Computed values

Ru2Si in Pnma, Fe-for-Si substitution (Fe_{Si}), 1 in 8 | DFT-PBEsol | DOS within ~0.4 eV of E_F 0.785 states/eV per atom
La2Ni4GeP3 in Cmm2, As substituting for P (site 3 of 3), 1 in 9 | DFT-HSE06 | DOS within ~0.4 eV of E_F 0.308 states/eV per atom